Calculated properties

formula; space group; case; theory; remark; result
Cu2PSe4; I-42m; (101) surface, 4.8 Å film; optB86b-vdW; -; work function φ 5.53 eV
RbPO3(100) surface; P21/c, monoclinic; film 11.9 angstroms in thickness; PBEsol+D3(BJ); -; IP 6.11 eV
Ge3Si2C; P3m1; (11-20) surface, 9.3 Å film; r2SCAN meta-GGA; doubtful: it includes the strain energy of another functional's geometry; surface energy γ 0.98 J/m^2
Ca2Au3Ga4Al; C222; Ge substituting for Ga (site 2 of 3), 1 in 12; AM05; -; DOS near EF (about ±0.4 eV) 0.389 states/eV per atom